First-principles data

According to PET-OMAD-S (machine-learned potential), the (110) tetragonal AuMoZr₂ surface (No. 123) (9.6 Å film) has a surface energy of 1.80 J/m2.